1. B4C [Cm], interstitial As: r2SCAN distance from the As atom to its nearest neighbour, B (charge -1) 1.87 Å, distance from the As atom to its nearest neighbour, B (charge -3) 1.91 Å